Calculated properties

Task: estimate the r²SCAN result for CaTcO4Br in #12.
Answer: atomic volume 23 Å³/atom

Task: estimate the r²SCAN+rVV10 result for C13H18BrNO2 in P21.
Answer: ΔH_f -0.3 eV atom⁻¹

Q: What does r²SCAN+rVV10 give for WP4O13 in #2?
A: The conduction-band effective mass along a is 0.81 m0.

Task: estimate the r²SCAN+rVV10 shifted to the HSE06 gap result for C5H8O4 in #15.
Answer: energy at which direct absorption first reaches 1 per micrometre 7.06 eV, calculated offset of the absorption onset above the band gap 0.24 eV, energy at which direct absorption first reaches 10 per micrometre 7.80 eV, coefficient of direct absorption for 589 nm light 0.00 per μm and ideal solar cell efficiency η (thickness L = 0.5 μm, direct absorption) 0.0 %

Task: estimate the r²SCAN result for LaAgAu4Ga2 in #166.
Answer: plasma frequency 4.88 eV, rms Fermi velocity ⟨v_F²⟩^(1/2) 7.58 ×10⁵ m/s, ρλ 16.8 ×10⁻¹⁶ Ω m², plasma frequency along the direction where it is lowest 2.67 eV, maximum Drude plasma frequency 5.67 eV and electrical resistivity times electron mean free path (ρ·λ) for transport along the best axis 12.8 ×10⁻¹⁶ Ω m²

Task: estimate the r²SCAN+rVV10 result for C16H13ClINO in #2.
Answer: energy separation between the two highest valence bands 0.02 eV

Task: estimate the r²SCAN+SOC result for ordered K0.5Na0.5LaBr4 in #10.
Answer: valence-band spin splitting Δ_v 0.00 meV, valence-band spin-splitting constant 0.00 eV Å, conduction-band spin splitting Δ_c 0.00 meV and SOC-induced spin-splitting parameter α (conduction band) 0.00 eV Å

Task: estimate the r²SCAN result for Nb2CoRh in #123.
Answer: ⟨q_Bader⟩(Nb) 0.91 e, ⟨q_Bader⟩(Co) -0.79 e and ⟨q_Bader⟩(Rh) -1.04 e